Calculated properties

(001) LaRu2Si2 surface [I4/mmm, tetragonal], top layer La, then Si; DFT (r2SCAN); electron work function: 2.10 eV
Lu2Ge2O7 [P-1, triclinic], germanium interstitial, at the chemical potential limit most favorable to the defect; r²SCAN with HSE06 band edges; formation energy (charge +4, Fermi level at VBM): -7.36 eV; formation energy (charge +3, Fermi level at VBM): -4.16 eV; formation energy (charge +2, Fermi level at VBM): -2.51 eV; formation energy (charge +1, Fermi level at VBM): 1.14 eV; formation energy (charge 0, Fermi level at VBM): 4.27 eV; formation energy (charge -1, Fermi level at VBM): 8.96 eV